Simulation summary

When the (10-11) surface of C40 CrSi2 in P6222 (no spin) is calculated with r2SCAN (remark: may be polar), the surface energy per unit area is 2.34 J m-2. When the (010) face of Sn$_3$CoFe$_2$ in Cmmm is calculated with r2SCAN, the surface energy per unit area is 0.97 J m-2. When the (010) face of Au$_2$SiS$_3$ in C222 is calculated with r²SCAN+rVV10, the surface energy per unit area is 0.36 J m-2. When the (0001) face of Rh$_{53}$Gd$_{25}$ in P$\bar{6}$m2 is calculated with r2SCAN, the surface energy per unit area is 1.83 J m-2. When the (01$\bar{1}$5) face of SnCs$_2$GeBr$_6$ in R3 (another termination) is calculated with r²SCAN+rVV10, the surface energy per unit area is 0.21 J m-2. When the (001) face of Pb$_2$Pd$_2$RuZr$_2$ in I4/mmm is calculated with r2SCAN, the surface energy per unit area is 0.24 J m-2. We ran r²SCAN+rVV10 on the (100) face of ZrSr$_3$O$_5$ in P4/mbm and found that its surface energy per unit area is 0.94 J m-2. We ran r2SCAN on the (21$\bar{3}$4) face of MoSr$_3$O$_6$ in R$\bar{3}$ and found that its surface energy per unit area is 0.77 J m-2.